| crystal | symmetry | system | functional | remark | result |
|---|---|---|---|---|---|
| alpha-SnO | - | started as Cmce | DFT-r2SCAN | doubtful: it includes the strain energy of another functional's geometry | energy relative to the Cmc21 structure -153.0 meV/atom |
| SnSiGeO6 | P2 | - | DFT-PBE | - | density 3.297 g/cm³; mean distance to the nearest neighbour 1.702 Å; lattice constant a 5.397 Å; lattice constant b 6.036 Å; lattice constant c 5.537 Å; β of the conventional cell 118.3 ° |